DFT results

formula & symmetry & system & functional & DOS within ~0.2 eV of E$_F$ [states/eV per atom] \\
\hline
trigonal PtPI & P3m1 & nanosheet, 2-layer & PBE+D3(BJ) & 0.422 \\
CaBi2 & Cmcm & (001) surface, 9.0 Å film & r²SCAN+D3(BJ) & 0.397 \\